{"compound": "tetragonal HfZrZnGa", "space_group": "I-4m2, no. 119", "method": "HSE06", "remark": "without LO-TO splitting", "highest zone-center phonon frequency [cm-1]": 203}
{"compound": "In3P2As", "space_group": "C222", "method": "HSE06", "highest zone-centre vibration of the computed cell [cm⁻¹]": 327.9}
{"compound": "rhombohedral Mg4SeTe3", "space_group": "R3m, no. 160", "method": "r2SCAN", "lowest optical phonon at the zone centre (negative if imaginary) [cm⁻¹]": 32.68, "mean electronic relative permittivity": 4.825, "long-wavelength refractive index (mean over directions)": 2.197, "birefringence (extraordinary less ordinary index)": -0.002}
{"compound": "trigonal GaAl3P3Sb", "space_group": "P3m1, no. 156", "method": "LDA", "formation energy [eV/atom]": -0.38}
{"compound": "L12 AuNi3", "method": "MACE-MPA-0 (machine-learned potential)", "formation energy [eV/atom]": 0.10}
{"compound": "tetragonal BaSrCuO2Se", "space_group": "I4/mmm, no. 139", "system": "ε_biax = +0.5% in the (001) plane", "method": "r2SCAN", "volume [Å³/atom]": 19.2}
{"compound": "monoclinic LaInF4", "space_group": "C2/c, no. 15", "method": "HSE06", "formation energy [eV/atom]": -3.37}
{"compound": "rocksalt indium(III) nitride", "system": "under uniaxial strain of +3% in the [110] direction", "method": "PBEsol", "lowest optical phonon at the zone centre (negative if imaginary) [cm⁻¹]": 216.8}